Simulation summary

At the r²SCAN level, tetragonal Rh<sub>2</sub>VGe (I4/mmm) shows a largest local moment of 1.30 μ_B, a spontaneous magnetization of 0.00 T, an absolute DOS spin polarization at E<sub>F</sub> of 0.0 % and an energy by which FM order is favored over the best competing order of -7 meV per magnetic atom.
According to HSE, triclinic CsLuHf<sub>2</sub>O<sub>6</sub> (P-1) has a computed bandgap energy of 6.4 eV.
At the PBE+U level, monoclinic Li<sub>2</sub>Mn<sub>3</sub>O<sub>7</sub> (C2/m) shows a net spin moment of 0.0 μB per atom.
According to r²SCAN+rVV10, TlCuS (Pnma) has an atomic volume of 23 A^3/atom.
At the r²SCAN level, trigonal Fe<sub>2</sub>HfN<sub>2</sub> (P-3m1) shows a net spin moment of 0.0 μB per atom.
At the r²SCAN level, monoclinic NbMoO<sub>4</sub> (P2<sub>1</sub>) shows an atomic volume of 11 A^3/atom.
According to r²SCAN, tetragonal K<sub>2</sub>CoI<sub>4</sub> (P-42<sub>1</sub>c) has a formation energy from the elements of -1.1 eV per atom.
At the r²SCAN level, tetragonal Nb<sub>2</sub>Re (I4/mmm) shows a K<sub>0</sub> of 240 GPa.